DFT results

- otherwise chlorine-covered germanium (001)-(2×1) surface, reaction SnH4(g) → SnH3* + H* (dissociative adsorption) at the two atoms of one dimer (bare Ge and bare Ge), 2.56 nm² cell: r2SCAN+rVV10 transition-state interatomic distance of the Sn–Ge bond made in the reaction 3.14 angstrom, transition-state interatomic distance of the H–Ge bond made in the reaction 1.62 angstrom, R(Sn-H) in the transition-state geometry, bond broken 2.11 angstrom, lower bound on the magnitude of the imaginary frequency at the transition state 92 cm-1